Computed values

Compound, System, Theory, Remark, Result
α-cristobalite SiO₂(101) with a single-silanol density of 4.9 nm⁻², "reaction Y-O-H* + SiCl4 → Y-O-SiCl3* + HCl (next cycle's ligand exchange; following O-H* + YCp3 → O-Y(C5H5)2* + CpH and then O-Y(C5H5)2* + H2O → O-Y(C5H5)(OH)* + CpH and then O-Y(C5H5)(OH)* + H2O → O-Y(OH)2* + CpH; the grafted Y is bonded to three O and one OH of the surface), cell area 1.63 nm²", HSE06-D3(BJ)//r²SCAN+rVV10, "a surface group had already gained or lost an atom, unlike in the equation; the starting fragment isn't quite the equation's", "theoretical electronic gap of the thin slab model with its surface states prior to the reaction step 6.60 eV; vacuum-aligned highest occupied eigenvalue of the initial slab -7.75 eV; lowest unoccupied orbital energy of the unreacted slab on the vacuum scale -1.15 eV; theoretical HOMO–LUMO gap of the thin slab after reaction (including surface states, any gaseous by-product removed) 7.01 eV; vacuum-aligned highest occupied eigenvalue of the slab in the final state without any gas-phase product -8.36 eV; E_LUMO of the reacted slab vs. vacuum (any gas-phase product removed) -1.35 eV"
(0001) face of β-Si₃N₄ bearing 6.0 NH₂ and 6.0 NH per 100 Å², "reaction N-H* + B(OiPr)3 → N-B(OiPr)2* + iPrOH (first ligand exchange), cell area 1.50 nm²", r²SCAN+rVV10, -, "theoretical electronic gap of the thin slab model with its surface states prior to the reaction step 3.70 eV; theoretical gap between the highest occupied and lowest unoccupied levels of the thin slab at the transition state (surface states included) 3.76 eV; theoretical HOMO–LUMO gap of the thin slab after reaction (including surface states, any gaseous by-product removed) 3.68 eV"